Calculated properties

## vacant As site close to the coherent, pseudomorphic Al0.25Ga0.75As/GaAs(001) interface, 7.8 Å from interface 2 on the Al0.25Ga0.75As side, at a site with 1 Al and 3 Ga nearest neighbours
r²SCAN results
remark: one site in one model; a metastable level in HSE06; not converged with the cell's size; the same calculation in HSE06 missed its lab check
Et − Ev (-1/-2), GaAs: 0.85 eV
Et − Ev (-2/-3), GaAs: 0.83 eV

## V_O–2H complex near the Al2O3/Ga-terminated GaAs(001) interface, 0.1 Å into the amorphous Al2O3 from interface 1, the upper cation-terminated (001) face of GaAs against Al2O3
HSE results
remark: one site in one model; includes a wider rearrangement of the stack; this method missed its lab check
Et − Ev (+2/0), GaAs: 0.93 eV

## HfO2/GaAs(110) interface with a nearby arsenic vacancy, 3.1 Å deep in GaAs, measured from interface 1 (upper (110) face of GaAs against HfO2), 4 Ga neighbours
HSE results
remark: one site in one model; a metastable level; the defect moves or rebonds away from this site; not converged with the cell's size; this method missed its lab check
Et − Ev (-2/-3), GaAs: 0.87 eV
trap level (-2/-3) below EC of GaAs: 0.38 eV
(-2/-3) charge transition level above the VBM of amorphous HfO2: 4.33 eV
trap level (-2/-3) below EC of a-HfO2: 1.23 eV